Relaxed structures from a DFT study of the gas-phase oxidative addition Pt(CH3)2(cod) + CH3CH2I → Pt(C2H5)(CH3)2(cod)I; cod: 1,5-cyclooctadiene

They can include metastable forms and fragments. Learned potentials proposed many of the starting structures.

A free molecule (12 C, 23 H, 1 I and 1 Pt atoms, singlet), relaxed in ωB97X-D3(BJ):
37
pbc="F F F"
Pt 0.385 -0.17 -0.796
C -0.612 -0.869 -2.46
H -0.866 -0.009 -3.096
H 0.107 -1.491 -3.009
C -1.856 -1.683 -2.143
H -2.633 -1.092 -1.633
H -1.615 -2.56 -1.525
H -2.303 -2.055 -3.081
C -0.379 1.676 -1.416
H 0.006 1.898 -2.42
H -1.476 1.629 -1.481
H -0.102 2.511 -0.759
C 1.915 0.296 -2.065
H 2.342 1.26 -1.748
H 2.678 -0.49 -2.011
H 1.565 0.39 -3.102
C -1.513 0.081 0.778
H -2.313 0.042 0.035
C -0.937 -1.096 1.149
H -1.279 -2.008 0.656
C -0.072 -1.271 2.385
H -0.512 -0.653 3.184
H -0.176 -2.314 2.717
C 1.44 -0.969 2.261
H 1.97 -1.899 2.026
H 1.817 -0.628 3.242
C 1.839 0.057 1.228
H 2.781 -0.129 0.703
C 1.231 1.264 1.061
H 1.716 1.996 0.41
C 0.094 1.753 1.941
H 0.172 2.847 2.032
H 0.26 1.359 2.955
C -1.338 1.41 1.477
H -2.011 1.43 2.354
H -1.704 2.197 0.806
I 1.378 -2.709 -0.653
